Simulation summary

Cl/Si(001)-(2×1) with rebonded SB-type steps, reaction SiH2(g) + Cl* → SiH2Cl* (insertion in a surface bond) at a surface Si atom that is rebonded to a step, surface cell area 4.73 nm² | transition-state theory on HSE06-D3(BJ)//r²SCAN+rVV10 (remark: not checked against measurements; a higher saddle may lie on the way) | log10(k/s⁻¹) from the adsorbed state at 400 °C 3.9 | log10(k/s⁻¹) from the adsorbed state at 600 °C 6.1 | log10(k/s⁻¹) from the adsorbed state at 800 °C 7.4 | log10(k/s⁻¹) from the adsorbed state at 1000 °C 8.3